When Li2MgSiO4 (space group I-4) is calculated with HSE06 hybrid DFT (remark: without LO-TO splitting), the maximum zone-center phonon frequency (no LO-TO splitting) is 893 cm-1.

We ran r2SCAN meta-GGA on Mg3In (space group I4/mmm) and found that its ρ_calc is 3.51 g/cm^3, its E_hull (compound itself excluded from the hull) is -5 meV per atom, its crystal binding energy relative to isolated atoms is 1.99 eV/atom and its density of states at the Fermi energy is 0.32 per eV per atom.